Calculated properties

Mg2ZrNi9 (R-3m)
functional: r2SCAN
⟨q_Bader⟩(Mg): 1.59 e
⟨q_Bader⟩(Zr): 1.74 e
⟨q_Bader⟩(Ni): -0.55 e

Ce2TiReN6 (P2_1/c, monoclinic)
functional: r2SCAN
C_abs/V of a small sphere in water (400–700 nm): 15 μm²/μm³
C_abs/V of a small sphere in water (700–1350 nm): 4.2 μm²/μm³